Calculated properties

## solid Ga2O3 (space group C2/m), etch reaction 1/2 Ga2O3(s) + 3 CH3OH(g) → Ga(OCH3)3(g) + 1.5 H2O(g)
ωB97M-V//r²SCAN+rVV10 results
remark: only r2SCAN+rVV10 has a lab check's verdict
overall reaction energy per atom removed: 2.03 eV

## solid LaF3 (space group P-3c1), etch reaction LaF3(s) + N2H4(g) → LaF3(N2H4)(g)
RPBE//r²SCAN+rVV10 results
remark: only r2SCAN+rVV10 has a lab check's verdict
overall reaction energy per atom removed: 1.64 eV

## solid ZrF4 (space group C2/c), etch reaction ZrF4(s) + 2 C2H6(g) → ZrF2(C2H5)2(g) + 2 HF(g)
rev-vdW-DF2//r²SCAN+rVV10 results
remark: only r2SCAN+rVV10 has a lab check's verdict
overall reaction energy per atom removed: 6.79 eV

## α-AlF3(01-12) at its fivefold-coordinated site, reaction Al* + 3 F* + 2 HCl(g) → Al vacancy + AlFCl2(g) + 2 HF(g) at a top Al atom (originally bonded to 5 F), 1.92 nm² slab cell
rev-vdW-DF2//r²SCAN+rVV10 results
remark: r2SCAN+rVV10 missed its lab check on which materials etch
overall reaction energy per atom removed: 5.24 eV

## HfF4(100), reaction Hf* + 4 F* + Htfac(g) → Hf vacancy + HfF3(tfac)(g) + HF(g) (tfac = trifluoroacetylacetonate) at a top Hf atom (originally bonded to 6 F), 1.52 nm² slab cell
HSE06-D3(BJ)//r²SCAN+rVV10 results
remark: r2SCAN+rVV10 missed its lab check on which materials etch
overall reaction energy per atom removed: 3.05 eV

## solid ScF3 (space group Pm-3m), etch reaction ScF3(s) + HCl(g) → ScF2Cl(g) + HF(g)
ωB97M-V//r²SCAN+rVV10 results
remark: only r2SCAN+rVV10 has a lab check's verdict
overall reaction energy per atom removed: 3.89 eV

## amorphous GaF3, reaction Ga* + 3 F* + 2 CH4(g) → Ga vacancy + GaF(CH3)2(g) + 2 HF(g) at a top Ga atom (originally bonded to 5 F), 1.39 nm² cell
HSE06-D3(BJ)//r²SCAN+rVV10 results
remark: r2SCAN+rVV10 missed its lab check on which materials etch; one site of one small amorphous model
overall reaction energy per atom removed: 4.19 eV

## Cl-covered monoclinic HfO2(-111), 9.2 Cl atoms/nm², reaction Hf* + 4 Cl* + 3 C2H6(g) → Hf vacancy + HfCl(C2H5)3(g) + 3 HCl(g) at a top Hf atom (originally bonded to 4 O and 3 Cl), 1.31 nm² slab cell
HSE06-D3(BJ)//r²SCAN+rVV10 results
remark: r2SCAN+rVV10 missed its lab check on which materials etch; includes the strain of a crowded layer; may include a rearrangement of the surface
overall reaction energy per atom removed: 8.61 eV

## F-covered amorphous Al2O3 (7.2 F atoms/nm²), reaction Al* + 3 F* + 3 HCOOH(g) → Al vacancy + Al(HCOO)3(g) + 3 HF(g) at a top Al atom (originally bonded to 2 O and 2 F), 1.11 nm² slab cell
r²SCAN+rVV10 results
remark: this method missed its lab check on which materials etch; one patch of a glass that a learned potential made; the surface is metastable, as it has a lower form
overall reaction energy per atom removed: 3.11 eV

## solid ZrF4 (space group C2/c), etch reaction ZrF4(s) + 4 NH3(g) → Zr(NH2)4(g) + 4 HF(g)
ωB97M-V//r²SCAN+rVV10 results
remark: only r2SCAN+rVV10 has a lab check's verdict
overall reaction energy per atom removed: 7.73 eV

## surface-fluorinated wurtzite ZnO(10-10), θ(F) = 11.9 nm⁻², reaction Zn* + 2 F* + NH3(g) → Zn vacancy + ZnF2(NH3)(g) at a top Zn atom (originally bonded to 4 F and 1 O), 1.34 nm² slab cell
ωB97M-V//r²SCAN+rVV10 results
remark: not checked against measurements; the surface is metastable, as it has a lower form
overall reaction energy per atom removed: 1.74 eV

## bulk NiCl2 (space group R-3m), etch reaction NiCl2(s) + 2 HI(g) → NiI2(g) + 2 HCl(g)
ωB97M-V//r²SCAN+rVV10 results
remark: only r2SCAN+rVV10 has a lab check's verdict
overall reaction energy per atom removed: 2.25 eV